First-principles data

Task: estimate the GGA-PBEsol result for Dy substituting for Y in Y6IrO12 [R-3] (1 in 12).
Answer: net spin moment of the cell 11 μB and largest spin moment on one atom 5.021 μB

Q: What does GGA-PBEsol give for a strontium dopant on a sodium site in MnTl2NaCl6 [I4/m, No. 87] (1 in 5)?
A: The net spin moment of the cell is 21 μB and the largest spin moment on one atom is 3.716 μB.

Task: estimate the PBEsol+D3 result for Te substituting for Cl in CdC4N2H4Cl2 [C2/m] (1 in 4).
Answer: net spin moment of the cell 1 μB and largest spin moment on one atom 0.886 μB

Q: What does r²SCAN give for a strontium dopant on a lanthanum site in rhombohedral perovskite GaLaO3 (1 in 8) (remark: doubtful)?
A: The net spin moment of the cell is 0.335 μB and the largest spin moment on one atom is 0.024 μB.

Q: What does TPSS give for an iodine dopant on a tellurium site (next to 1 Cd and 3 Mg) in Cd3Mg3S4Te2 [P3m1, No. 156] (1 in 8) (remark: doubtful: the moment doesn't fit the electron count, so bands are partly filled on this k-mesh)?
A: The net spin moment of the cell is 0.556 μB and the largest spin moment on one atom is 0.021 μB.

Task: estimate the GGA-PBEsol result for a neutral vacancy on the manganese sublattice in MnTiO4 [Cccm, No. 66] (36-atom cell).
Answer: net spin moment of the cell 11 μB and largest spin moment on one atom 2.362 μB

Task: estimate the PBEsol+SOC result for Ni substituting for Ga in wurtzite GaAs [P63mc] (1 in 18) (remark: doubtful).
Answer: net spin moment of the cell 0.996 μB and largest spin moment on one atom 0.467 μB

Task: estimate the r²SCAN result for a neutral vacancy on the rubidium sublattice in Na2RbCsSe2 [P4mm, No. 99] (24-atom cell).
Answer: net spin moment of the cell 0.997 μB and largest spin moment on one atom 0.190 μB

Q: What does SCAN+rVV10 give for As substituting for Mo in wolframite-type MgMoO4 [P2/c] (1 in 4)?
A: The net spin moment of the cell is 1 μB and the largest spin moment on one atom is 0.379 μB.

Task: estimate the GGA-PBEsol result for an iron dopant on a zirconium site in zircon (ZrSiO4) (1 in 6) (remark: doubtful: the moment doesn't fit the electron count, so bands are partly filled on this k-mesh).
Answer: net spin moment of the cell 4.263 μB and largest spin moment on one atom 3.733 μB

Q: What does r²SCAN give for a neutral vacancy on the chlorine sublattice in LiCl [F-43m, No. 216] (54-atom cell)?
A: The net spin moment of the cell is 1 μB and the largest spin moment on one atom is 0.039 μB.

Task: estimate the r²SCAN result for a neutral Y vacancy in LiYF4 [I41/a] (24-atom cell).
Answer: net spin moment of the cell 3 μB and largest spin moment on one atom 0.493 μB

Q: What does HSE give for a palladium dopant on a magnesium site in antifluorite Mg2C (3.85% Pd)?
A: The net spin moment of the cell is 2 μB and the largest spin moment on one atom is 0.499 μB.

Task: estimate the optB88-vdW result for neutral hydrogen in an interstitial position in TiBaN2 [P4/nmm, No. 129] (32-atom cell) (remark: doubtful).
Answer: net spin moment of the cell 0.184 μB and largest spin moment on one atom 0.024 μB

Q: What does LDA give for a neutral vacancy on the tin sublattice in a sheet of SnCu2Cl6 (36-atom cell)?
A: The net spin moment of the cell is 4 μB and the largest spin moment on one atom is 0.336 μB.

Q: What does r²SCAN give for a copper dopant on a zinc site in Zn2Hg2MgSe5 [I-4m2, No. 119] (1 in 10)?
A: The net spin moment of the cell is 0.984 μB and the largest spin moment on one atom is 0.306 μB.

Task: estimate the rVV10 result for an indium dopant on a zirconium site in ZrS3 [P21/m, No. 11] (1 in 8).
Answer: net spin moment of the cell 1 μB and largest spin moment on one atom 0.137 μB

Task: estimate the LAK result for neutral antisite selenium on the chromium sublattice (next to 3 S and 3 Se) in Cr2S3Se [P3m1, No. 156] (24-atom cell) (remark: doubtful: the moment doesn't fit the electron count, so bands are partly filled on this k-mesh).
Answer: net spin moment of the cell 5.624 μB and largest spin moment on one atom 2.665 μB

Task: estimate the LDA+U result for a neutral vacancy on the vanadium sublattice in NbVO4 [C2/c, No. 15] (24-atom cell).
Answer: net spin moment of the cell 3 μB and largest spin moment on one atom 0.990 μB

Q: What does r²SCAN give for an antimony dopant on a sulfur site (site 1 of 3) in SnPb5S3Se3 [P3m1, No. 156] (1 in 9) (remark: doubtful)?
A: The net spin moment of the cell is 0.494 μB and the largest spin moment on one atom is 0.106 μB.

Q: What does PBEsol+SOC give for a chlorine dopant on an oxygen site (6-fold site) in TaGdNaKO5 [P4/nmm, No. 129] (1 in 20) (remark: doubtful)?
A: The net spin moment of the cell is 28.78 μB, the largest spin moment on one atom is 6.744 μB and the largest orbital moment on one atom, in size is 0.018 μB.

Task: estimate the r²SCAN result for a tungsten dopant on a nickel site in 2H-NiBaO3 [P63/mmc, No. 194] (1 in 6).
Answer: net spin moment of the cell 2 μB and largest spin moment on one atom 0.784 μB

Q: What does r²SCAN give for a strontium dopant on an yttrium site in WY2O6 [P42/mnm, No. 136] (1 in 8) (remark: doubtful: the moment doesn't fit the electron count, so bands are partly filled on this k-mesh)?
A: The net spin moment of the cell is 0.870 μB and the largest spin moment on one atom is 0.068 μB.

Q: What does GGA-PBEsol give for a cobalt dopant on a ruthenium site in B20 RuGe (1 in 16)?
A: The net spin moment of the cell is 1 μB and the largest spin moment on one atom is 0.815 μB.